## (010)-oriented Zr₄CrN₅ surface [Immm], 4.5-Å-thick slab
PET-OMat-S (machine-learned potential) results
surface energy γ: 1.05 J/m2

## MgGeTi2O6 [R3]
WC results
remark: doubtful: it includes the strain energy of another functional's geometry
enthalpy of formation: -2.62 eV/atom

## Ge₄SSe₃ [Pm]
r2SCAN+rVV10 results
enthalpy of formation: -0.24 eV/atom

## CaMgF₄ [P4/mmm], substitutional bismuth impurity at the calcium site, substitution level 1/4
DFT-PBE results
total spin magnetic moment of the cell: 1 Bohr magnetons
maximum site-projected spin moment: 0.286 Bohr magnetons

## titanium orthosilicate [P2₁], substitutional nitrogen impurity at the oxygen site (site 3 of 4), N doping level: 4.17%
r2SCAN+D3(BJ) results
theoretical widest DOS gap near the Fermi level E_F: 2.377 eV
theoretical electronic gap between occupied and empty levels: 1.294 eV

## (110)-oriented SrAg₂ surface [Imma], 4.1-Å-thick slab
DFT-PBE results
surface energy γ: 0.68 J/m2

## TaVN2 [Imm2], (100) surface, 8.5 Å film
DFT-PBE results
surface energy γ: 3.24 J/m2

## SiSSe [P3m1], 2D slab, 1L nanosheet
r2SCAN+D3(BJ) results
remark: doubtful
valence band maximum below the vacuum level: 6.26 eV